Calculated properties

GGA-PBEsol run on AlMn2Si (space group I4/mmm), ferromagnetic (001) planes stacked antiferromagnetically finished: net magnetic moment = 0.07 μB per atom
GGA-PBEsol run on Ni5Al (space group P4/mmm) finished: net magnetic moment = 0.26 μB per atom
SOGGA run on AgCuNi5Ir (space group Immm) finished: net magnetic moment = 0.17 μB per atom
GGA-PBEsol run on RhIrMnV (space group Pmmm), +1.5% equibiaxial strain in (001) (remark: doubtful) finished: net magnetic moment = 0.40 μB per atom
rVV10 run on Pt2SnV2Se10 (space group Cm) finished: net magnetic moment = 0.16 μB per atom
r²SCAN run on Ir3MoSc4 (space group I4/mmm) (remark: doubtful) finished: net magnetic moment = 0.24 μB per atom
HSEsol run on NiInCo4 (space group P-6m2) finished: net magnetic moment = 1.52 μB per atom
r2SCAN+rVV10 run on Al5Ni4Co (space group P3m1), at a pressure of 2 GPa finished: net magnetic moment = 0.20 μB per atom
HSE run on InCoMn2N (space group P4/mmm), -2% equibiaxial strain in (001) finished: net magnetic moment = 1.52 μB per atom
MN15-L run on Cs2NaVI6 (space group P-3m1) finished: net magnetic moment = 0.20 μB per atom
r2SCAN+rVV10 run on NiPtF2 (space group R-3m), +2.4% equibiaxial strain in (0001) finished: net magnetic moment = 0.50 μB per atom
HSE12s run on Ir4Mn5 (space group I4/mmm), at a pressure of 3 GPa (remark: not the ground state) finished: net magnetic moment = 2.33 μB per atom
GGA-PBEsol run on Sn3Np (space group Pm-3m), +3% equibiaxial strain in (001) finished: net magnetic moment = 0.00 μB per atom
SOGGA11 run on hexagonal plutonium(III) oxide finished: net magnetic moment = 2.00 μB per atom
r²SCAN run on Co8Pt3Fe (space group P2/m) finished: net magnetic moment = 1.63 μB per atom
GGA-PBEsol run on Pd2GdSi2 (space group I4/mmm), uniaxial strain ∥ [001]: -1.5% finished: net magnetic moment = 1.41 μB per atom
vdW-DF-cx run on IrRuCa2O6 (space group C2/m) finished: net magnetic moment = 0.04 μB per atom
HSE run on SnFeLaBaO6 (space group Pc), ferromagnetic (001) planes stacked antiferromagnetically finished: net magnetic moment = 0.00 μB per atom
r2SCAN+rVV10 run on potassium manganese chloride (space group Pm-3m), -3% (111) biaxial strain, out-of-plane dimension fixed finished: net magnetic moment = 0.00 μB per atom
LDA+U run on PuNaCO5 (space group P6_3/mmc), +1.2% equibiaxial strain in (11-20) finished: net magnetic moment = 0.38 μB per atom
mTASK run on Pd9Fe2Hf (space group P4/mmm), +1% equibiaxial strain in (110) finished: net magnetic moment = 0.77 μB per atom
r²SCAN run on TiNiCo8Nb2 (space group P3m1) (remark: doubtful) finished: net magnetic moment = 0.90 μB per atom
GGA-PBEsol run on Cu5Ni (space group P-3m1) finished: net magnetic moment = 0.03 μB per atom
HSE run on CuAlF6 (space group P3) (remark: doubtful) finished: net magnetic moment = 0.08 μB per atom
EV93 run on thulium oxyselenide (space group P-3m1) finished: net magnetic moment = 0.77 μB per atom
r²SCAN run on VPrOSe2 (space group C2/m), -1.5% equibiaxial strain in (001) finished: net magnetic moment = 0.80 μB per atom
TASK run on copper(II) hexafluorozirconate (space group P2/c) finished: net magnetic moment = 0.12 μB per atom
HSE run on NiVSi3 (space group Cmmm) finished: net magnetic moment = 0.41 μB per atom
PBEsol+SOC run on In2CoFe4 (space group R-3m), uniaxial strain ∥ [0001]: +1.5% finished: net magnetic moment = 1.43 μB per atom
GGA-PBEsol run on Pd2SmLiP2 (space group P-3m1) finished: net magnetic moment = 0.92 μB per atom
HSE03 run on Ni2Co (space group Cmcm) finished: net magnetic moment = 1.16 μB per atom
PBEsol+SOC run on Sn2MnO2Cl2 (space group C2/m), ferromagnetic alignment finished: net magnetic moment = 0.71 μB per atom